Simulation summary

Compound; Case; Method; Remark; Work function with the adsorbate [eV]
Ru(0001), with a quarter layer of O in hcp hollows (2×2); reacted CF2 (split into CF (on Ru) and F (on Ru)), coverage 0.99 per nm²; r2SCAN on r2SCAN+rVV10 geometries; other products may be lower; 5.62